Computed values

Formula & System & Method & Remark & Free-surface segregation energy from a substitutional site in bulk Ti (negative if bound) (solute at its most stable site on either fracture surface) [eV] \\
\hline
hcp-Ti STGB (10$\bar{1}$2)[1$\bar{2}$10] with Cd solute & area per solute atom of 0.81 nm² & r²SCAN & not checked against measurements; the host has moments that may be an artifact & -0.91 \\